When AgCu3Ni2Sn2 (Amm2, No. 38) is calculated with DFT-PBE, the cell parameter a is 4.389 Å, the unit cell dimension b is 5.699 Å, the c is 9.478 Å, the density is 9.153 g/cm3, the mean NN distance is 2.642 Å and the min. Cu–1NN distance is 2.570 Å.
We ran DFT-PBEsol on GaSbSeTe2 (Imm2, No. 44) (uniaxially strained by +1% along [001]) and found that its cell parameter a is 4.107 Å, its unit cell dimension b is 5.989 Å, its c is 21.64 Å, its density is 6.559 g/cm3, its mean NN distance is 2.891 Å and its min. Ga–1NN distance is 2.803 Å.
When Pb2TiVS6 (Pmm2, No. 25) is calculated with DFT (LDA), the cell parameter a is 4.622 Å, the unit cell dimension b is 9.172 Å, the c is 4.997 Å, the density is 5.532 g/cm3, the mean NN distance is 2.341 Å and the min. V–1NN distance is 2.055 Å.
We ran DFT-PBEsol on ordered Sn0.625Si0.375 (P3m1, No. 156) ((0001)-plane biaxial strain: -0.75%) and found that its cell parameter a is 4.265 Å, its c is 14.34 Å, its density is 4.983 g/cm3, its mean NN distance is 2.579 Å, its min. Sn–1NN distance is 2.600 Å and its longest Sn bond length in the first coordination shell is 2.821 Å.
We ran r2SCAN+rVV10 on ordered Sn0.5Ge0.5O (P4/nmm, No. 129) and found that its cell parameter a is 3.682 Å, its c is 9.070 Å, its density is 6.033 g/cm3 and its mean NN distance is 2.139 Å.
When a 2D form of VSnS4 is calculated with DFT-PBEsol, the cell parameter a is 3.403 Å, the unit cell dimension b is 6.224 Å, the mean NN distance is 2.395 Å, the distance between the outermost atomic planes is 2.864 Å, the min. V–1NN distance is 2.354 Å and the longest V bond length in the first coordination shell is 2.380 Å.
When NbAsP (Cm, No. 8) (uniaxially strained by -0.75% along [010]) is calculated with DFT-PBEsol, the cell parameter a is 9.107 Å, the unit cell dimension b is 3.282 Å, the c is 13.42 Å, the density is 6.635 g/cm3, the mean NN distance is 2.512 Å and the min. As–1NN distance is 2.409 Å.
When TiTaCu6 (Pmm2) is calculated with DFT-r2SCAN, the cell parameter a is 4.284 Å, the unit cell dimension b is 5.502 Å, the c is 4.364 Å, the density is 9.849 g/cm3 and the mean NN distance is 2.524 Å.
We ran PBE+D3(BJ) on TlGaSSe (P-6m2, No. 187) (uniaxially strained by +2% along [1-100]) and found that its cell parameter a is 3.942 Å, its c is 15.78 Å, its density is 6.101 g/cm3, its mean NN distance is 2.538 Å, its min. Se–1NN distance is 2.511 Å and its longest Se bond length in the first coordination shell is 2.530 Å.
We ran DFT-PBE on MnFeAs2O6 (Cm, No. 8) ((001)-plane biaxial strain: +1%) and found that its cell parameter a is 5.912 Å, its unit cell dimension b is 5.615 Å, its c is 8.091 Å, its density is 4.428 g/cm3, its mean NN distance is 1.863 Å and its min. As–1NN distance is 1.839 Å.
We ran DFT-PBE on ordered Cd0.5Zn0.5S0.5Se0.5 (P3m1, No. 156) ((0001)-plane biaxial strain: +2%) and found that its cell parameter a is 4.167 Å, its c is 6.730 Å, its density is 4.740 g/cm3, its mean NN distance is 2.500 Å, its min. Zn–1NN distance is 2.477 Å and its longest Zn bond length in the first coordination shell is 2.490 Å.
When W2MoSi6 (C222, No. 21) (uniaxially strained by -1% along [001]) is calculated with DFT-PBEsol, the cell parameter a is 4.592 Å, the unit cell dimension b is 7.963 Å, the c is 6.531 Å, the density is 8.790 g/cm3, the mean NN distance is 2.540 Å and the min. Si–1NN distance is 2.534 Å.